DFT results

Q: What does r2SCAN give for orthorhombic ZrAg3In (Cmcm)?
A: The main component Vzz of the EFG tensor at Zr is 3.00 ×10²¹ V/m², the asymmetry parameter of the electric field gradient at Zr is 0.11, the magnitude of e²qQ/h at the Zr site is 12.7 MHz, the highest zero-field quadrupole resonance frequency of the Zr nuclei is 3.82 MHz, the main component Vzz of the EFG tensor at In is 11.6 ×10²¹ V/m² and the asymmetry parameter of the electric field gradient at In is 0.14.

Task: estimate the r2SCAN+rVV10 result for monoclinic C12H8N2O4S (C2/c).
Answer: main component Vzz of the EFG tensor at N -2.40 ×10²¹ V/m², asymmetry parameter of the electric field gradient at N 0.24, magnitude of e²qQ/h at the N site 1.18 MHz, highest zero-field quadrupole resonance frequency of the N nuclei 0.960 MHz, main component Vzz of the EFG tensor at S -21.9 ×10²¹ V/m² and asymmetry parameter of the electric field gradient at S 0.85

Q: What does r2SCAN give for rhombohedral K6TeO6 (R-3)?
A: The main component Vzz of the EFG tensor at K is -5.71 ×10²¹ V/m², the asymmetry parameter of the electric field gradient at K is 0.70, the magnitude of e²qQ/h at the K site is 8.33 MHz, the highest zero-field quadrupole resonance frequency of the K nuclei is 4.49 MHz, the main component Vzz of the EFG tensor at Te is 0.21 ×10²¹ V/m² and the asymmetry parameter of the electric field gradient at Te is 0.00.

Task: estimate the r2SCAN result for LiZn13 (Fm-3c).
Answer: main component Vzz of the EFG tensor at Li 0.00 ×10²¹ V/m²

Task: estimate the r2SCAN+rVV10 result for rhombohedral ordered Ba2NBr0.5Cl0.5 (R-3m).
Answer: main component Vzz of the EFG tensor at N 0.89 ×10²¹ V/m², asymmetry parameter of the electric field gradient at N 0.00, magnitude of e²qQ/h at the N site 0.440 MHz, highest zero-field quadrupole resonance frequency of the N nuclei 0.330 MHz, main component Vzz of the EFG tensor at Br 5.10 ×10²¹ V/m² and asymmetry parameter of the electric field gradient at Br 0.00

Q: What does r2SCAN+U give for monoclinic Pr2CoPtO6 (P21/c)?
A: The main component Vzz of the EFG tensor at Co is 8.91 ×10²¹ V/m², the asymmetry parameter of the electric field gradient at Co is 0.54, the magnitude of e²qQ/h at the Co site is 90.5 MHz and the highest zero-field quadrupole resonance frequency of the Co nuclei is 18.8 MHz.

Q: What does r2SCAN give for CaAuScSe3 (P21/m)?
A: The main component Vzz of the EFG tensor at Ca is 1.31 ×10²¹ V/m², the asymmetry parameter of the electric field gradient at Ca is 0.57, the magnitude of e²qQ/h at the Ca site is 1.29 MHz, the highest zero-field quadrupole resonance frequency of the Ca nuclei is 0.268 MHz, the main component Vzz of the EFG tensor at Sc is 0.78 ×10²¹ V/m² and the asymmetry parameter of the electric field gradient at Sc is 0.86.

Q: What does r2SCAN+rVV10 give for KSr2AcSe4 (P2/m)?
A: The main component Vzz of the EFG tensor at K is -0.27 ×10²¹ V/m², the asymmetry parameter of the electric field gradient at K is 0.20, the magnitude of e²qQ/h at the K site is 0.393 MHz, the highest zero-field quadrupole resonance frequency of the K nuclei is 0.198 MHz, the main component Vzz of the EFG tensor at Ac is -12.0 ×10²¹ V/m² and the asymmetry parameter of the electric field gradient at Ac is 0.17.

Q: What does r2SCAN+rVV10 give for Au2SeBr6 (C2/c)?
A: The main component Vzz of the EFG tensor at Se is -3.79 ×10²¹ V/m² and the asymmetry parameter of the electric field gradient at Se is 1.

Q: What does r2SCAN give for Sc6Ti7Ni16 (Fm-3m)?
A: The main component Vzz of the EFG tensor at Sc is 0.98 ×10²¹ V/m², the asymmetry parameter of the electric field gradient at Sc is 0.00, the magnitude of e²qQ/h at the Sc site is 5.21 MHz and the highest zero-field quadrupole resonance frequency of the Sc nuclei is 1.12 MHz.

Q: What does r2SCAN give for hexagonal Hf3FeAl3Ge2 (P-62m)?
A: The main component Vzz of the EFG tensor at Hf is -10.7 ×10²¹ V/m², the asymmetry parameter of the electric field gradient at Hf is 0.21, the magnitude of e²qQ/h at the Hf site is 872 MHz, the highest zero-field quadrupole resonance frequency of the Hf nuclei is 186 MHz, the main component Vzz of the EFG tensor at Fe is -0.15 ×10²¹ V/m² and the asymmetry parameter of the electric field gradient at Fe is 0.00.

Q: What does r2SCAN+rVV10 give for monoclinic La3YTe6 (P21/c)?
A: The main component Vzz of the EFG tensor at Y is -2.79 ×10²¹ V/m² and the asymmetry parameter of the electric field gradient at Y is 0.51.

Task: estimate the r2SCAN result for rhombohedral Y3MnCo8 (R3m).
Answer: main component Vzz of the EFG tensor at Mn 0.29 ×10²¹ V/m², asymmetry parameter of the electric field gradient at Mn 0.00, magnitude of e²qQ/h at the Mn site 2.34 MHz and highest zero-field quadrupole resonance frequency of the Mn nuclei 0.701 MHz

Task: estimate the r2SCAN result for hexagonal TiCrIr2B2 (P-62m).
Answer: main component Vzz of the EFG tensor at Ti 1.88 ×10²¹ V/m², asymmetry parameter of the electric field gradient at Ti 0.38, magnitude of e²qQ/h at the Ti site 11.2 MHz, highest zero-field quadrupole resonance frequency of the Ti nuclei 2.37 MHz, main component Vzz of the EFG tensor at Cr 2.03 ×10²¹ V/m² and asymmetry parameter of the electric field gradient at Cr 0.06

Q: What does r2SCAN give for cubic K2AgPdF6 (Fm-3m)?
A: The main component Vzz of the EFG tensor at K is 0.00 ×10²¹ V/m², the main component Vzz of the EFG tensor at Ag is 0.00 ×10²¹ V/m², the main component Vzz of the EFG tensor at Pd is 0.00 ×10²¹ V/m², the main component Vzz of the EFG tensor at F is 14.9 ×10²¹ V/m² and the asymmetry parameter of the electric field gradient at F is 0.00.

Q: What does r2SCAN give for hexagonal YScIn (P63/mmc)?
A: The main component Vzz of the EFG tensor at Y is -2.64 ×10²¹ V/m², the asymmetry parameter of the electric field gradient at Y is 0.00, the main component Vzz of the EFG tensor at Sc is 2.51 ×10²¹ V/m², the asymmetry parameter of the electric field gradient at Sc is 0.00, the magnitude of e²qQ/h at the Sc site is 13.3 MHz and the highest zero-field quadrupole resonance frequency of the Sc nuclei is 2.86 MHz.